Computed values

formula	symmetry	system	functional	remark	result
Al4CoRu3	I4/mmm	(100) surface plane, 8.3 Å film	r2SCAN	-	density of states within about 0.2 eV of the Fermi level 0.763 states/eV per atom
Zn2Au2MgBa	P-3m1	(10-10) surface plane, 7.8 Å film	HISS	-	density of states within about 0.2 eV of the Fermi level 0.396 states/eV per atom
SnAuSc	P6_3mc	-	r2SCAN+D3(BJ)-ATM	-	density of states within about 0.2 eV of the Fermi level 0.224 states/eV per atom
Au2Zn3	P-3m1	(11-20) surface, 8.6 Å film	PBEsol+D3(BJ)	doubtful	density of states within about 0.2 eV of the Fermi level 0.311 states/eV per atom
W2Zr2C3	R-3m	(11-20) surface plane, 7.8 Å film	HSE12s	doubtful: the cells may differ in a second way, such as a distortion that only some of them made, so their differences needn't come from the stated change	density of states within about 0.2 eV of the Fermi level 0.147 states/eV per atom
Sn2Pd4YMg	R-3m	(11-20) surface plane, 11.5 Å film	r2SCAN+D3(BJ)-ATM	-	density of states within about 0.2 eV of the Fermi level 0.437 states/eV per atom
D022 vanadium trialuminide	-	(100) surface plane, 5.6 Å film	r2SCAN	-	density of states within about 0.2 eV of the Fermi level 0.526 states/eV per atom; spin polarisation near the Fermi level -30.18 %; largest spin moment on one atom 1.661 μB
RhLaSi2	Cmcm	(001) surface plane, 8.4 Å film	PBEsol	-	density of states within about 0.2 eV of the Fermi level 0.608 states/eV per atom